HSE06 run on rhombohedral KBrF6 (R-3m, No. 166), Rb substitutional on K, 1/8 substitution finished: substitution energy = -0.08 eV
TM run on monoclinic HgGa₂Se₂ (C2/m), (010) face, 3.7 Å film (remark: doubtful: it includes the strain energy of another functional's geometry) finished: surface energy = 0.46 J/m2
PBEsol run on trigonal Cs₂MoF₆ (P3̄m1) finished: density of states within about 0.4 eV of the Fermi level = 0.464 states/eV per atom, spin polarisation near the Fermi level = 100 %, largest spin moment on one atom = 1.227 μB
PBEsol run on tetragonal ordered CaZn₂In₀.₅Ga₁.₅ (P4̄m2), V_Zn⁰ defect (site 3 of 3), 30-atom cell finished: density of states within about 0.4 eV of the Fermi level = 0.370 states/eV per atom
r2SCAN run on monoclinic ordered Sc₂As₀.₅Sb₀.₅Bi (P2/m), Sn_Sb defect, 1 in 4 finished: lattice constant a = 7.163 Å, lattice constant b = 4.113 Å, lattice constant c = 7.183 Å, mean distance from the doped site to its 6 nearest neighbours = 2.888 Å, change in volume per atom = 0.046 %
HSE06 run on orthorhombic La₂AgCu₃As₄ (C222) finished: density of states within about 0.4 eV of the Fermi level = 0.132 states/eV per atom
PBEsol run on Ca2Pd4InSn (P-3m1) finished: density of states within about 0.2 eV of the Fermi level = 0.472 states/eV per atom, shear modulus (Hill average) = 32.84 GPa, Young's modulus (Hill average) = 86.58 GPa, elastic constant C11 = 151.4 GPa, elastic constant C12 = 82.97 GPa, elastic constant C13 = 46.89 GPa
PBEsol+DMFT run on Ti3Sn, (110) film, about 10 Å thick, with Si for the outermost Sn finished: calculated band gap = 0.00 eV
WC run on cubic Cr₂FeAl (F4̄3m), (110) face, 6.0 Å film (remark: doubtful) finished: density of states within about 0.2 eV of the Fermi level = 0.919 states/eV per atom, spin polarisation near the Fermi level = -23.26 %, largest spin moment on one atom = 2.678 μB
r²SCAN+D3(BJ) run on tetragonal MgBi₂O₆ (P4₂/mnm), Re_Bi defect, 1 in 8 finished: calculated gap between filled and empty levels = 0.000 eV
PBEsol run on cubic manganese ditelluride (Pa3̄), (001) face, 12.6 Å film finished: surface energy = 0.62 J/m2
HSE06 run on orthorhombic magnesium cyanamide (Pnma), O_N defect (site 2 of 2), 1 in 16 finished: calculated widest gap near the Fermi level = 2.744 eV, calculated gap between filled and empty levels = 2.744 eV, net spin moment of the cell = 1 μB, largest spin moment on one atom = 0.207 μB
PBEsol run on ScAuIn, (112̄0)-oriented slab, about 9 Å thick, with Al for the outermost In finished: work function = 4.25 eV
r2SCAN run on tetragonal TiTaC₂ (P4/mmm), V_C⁰ defect (next to 2 Ta and 4 Ti), 32-atom cell finished: mean outward shift of the defect site's first shell of neighbours = 0.108 Å, largest shift of a host atom = 0.119 Å
PBEsol run on triclinic Co₂Pd₃Ni (P1) finished: lattice constant a = 2.648 Å, lattice constant b = 4.566 Å, lattice constant c = 6.837 Å, density = 10.77 g/cm³, mean distance to the nearest neighbour = 2.500 Å, mean distance from Pd to its 12 nearest neighbours = 2.646 Å
HSE06 run on rhombohedral BaRa₂Al₃Si₃H₃ (R3) finished: volume = 21.8 Å³/atom
HSE06+BSE run on CoTeBr (C2/m), sheet, 1 layer finished: binding energy of the lowest direct exciton = 0.643 eV, energy of the lowest bright exciton = 1.349 eV
optB86b-vdW run on trigonal ditantalum nitride (P3̄1m), Bi_Ta defect, 1 in 18 finished: density of states within about 0.4 eV of the Fermi level = 0.408 states/eV per atom
HSEsol run on CaMgCu (Pbcm), (100) surface, 11.4 Å film finished: calculated band gap = 0.00 eV
PBEsol run on BiSbTe₃, V_Te⁰ defect (next to 3 Bi and 3 Sb) in a sheet, 20-atom cell finished: ionization energy = 4.59 eV
r2SCAN run on monoclinic La₅ScAs₂S (Cm) finished: density = 5.829 g/cm³, mean distance to the nearest neighbour = 2.926 Å, lattice constant a = 13.93 Å, lattice constant b = 4.101 Å, lattice constant c = 9.193 Å, β of the conventional cell = 91.63 °
HSE06 run on PtPd₄Bi, (010)-oriented slab, about 8 Å thick (on the ordered crystal's own axes), with Au for the outermost Pd finished: density of states within about 0.2 eV of the Fermi level = 0.462 states/eV per atom
EAM (force field) run on ZrPtNi4 (F-43m) finished: shear modulus (Hill average) = 70.02 GPa, Young's modulus (Hill average) = 187.1 GPa, elastic constant C11 = 266.1 GPa, elastic constant C12 = 152.6 GPa, elastic constant C44 = 80.61 GPa, Poisson's ratio (Hill average) = 0.336
r2SCAN run on γ2-Mn₅Al₈ (R3m), Mo_Al defect (next to 8 Al and 3 Mn), 1 in 16 finished: density of states within about 0.4 eV of the Fermi level = 0.474 states/eV per atom, spin polarisation near the Fermi level = -21.98 %, net spin moment of the cell = 30.82 μB, largest spin moment on one atom = 3.359 μB
PBEsol run on tetragonal Y₂PtIn (P4/mmm), (110) face, 10.0 Å film finished: work function = 3.42 eV
r²SCAN+rVV10 run on NbMoCo5Al (Amm2) finished: density of states within about 0.4 eV of the Fermi level = 0.807 states/eV per atom
r2SCAN run on Ca3Ag2Al9 (C2/m), neutral Ca vacancy (12-fold site), 28-atom cell finished: density of states within about 0.4 eV of the Fermi level = 0.270 states/eV per atom
r2SCAN run on CaCu2SiS4 (I-42m), neutral Si vacancy, 32-atom cell finished: net spin moment of the cell = 4 μB, largest spin moment on one atom = 0.224 μB
HSE06 run on trigonal Ba₃YFe₂O₉ (P3̄m1) finished: density of states within about 0.4 eV of the Fermi level = 0.116 states/eV per atom, spin polarisation near the Fermi level = 98.67 %, largest spin moment on one atom = 3.346 μB
r²SCAN+SOC run on tetragonal Y₂ScZn (P4mm), Zr_Y defect (next to 1 Sc, 8 Y and 4 Zn), 1 in 16 finished: density of states within about 0.4 eV of the Fermi level = 1.170 states/eV per atom
r2SCAN run on α-PbO2-type GeO2 (Pbcn), Bi substituting for Ge, 1 in 8 finished: substitution energy = 4.31 eV
r²SCAN+rVV10 run on RbCrCl3 (C2/c), neutral Cl vacancy (site 3 of 3), 40-atom cell (remark: not the ground state) finished: net spin moment of the cell = 33 μB, largest spin moment on one atom = 3.915 μB